a shorted capacitor of polar (Pca21) Hf0.5Zr0.5O2 (111) between Pt(111) electrodes (6 cation planes thick, ordered alloy, fcc Pt strained to fit the film, abrupt single-domain model, polarization counted from cubic fluorite, with 1 O removed for each outermost cation at its top interface, polarized away from the top interface, planes counted from the interface that the polarization points away from) was studied in r2SCAN+rVV10 (remark: not checked against measurements), where its N(EF) in cation plane 1 equals 0.11 per eV per cation, its N(EF) in cation plane 2 equals 0.0032 per eV per cation, its N(EF) in cation plane 3 equals 0.00015 per eV per cation, its N(EF) in cation plane 4 equals 0.00016 per eV per cation, its N(EF) in cation plane 5 equals 0.0026 per eV per cation and its N(EF) in cation plane 6 equals 0.033 per eV per cation.